r2SCAN gives Ba5Se4Te in I4/m a cell volume per atom of 38.2 Å3/atom.
PET-OMat-S+D3(BJ) (machine-learned potential) predicts that Rb2PbCd2Se4 in C2/m (+2% uniaxial strain along [010]) has a cell volume per atom of 31.0 Å3/atom.
AM05 predicts that cubic LaYCuZn intermetallic in F-43m, #216 has a cell volume per atom of 22.4 Å3/atom.
r2SCAN predicts that cubic Cs2LiAlCl6 (cesium lithium aluminum chloride) in Fm-3m, #225 has a cell volume per atom of 25.7 Å3/atom.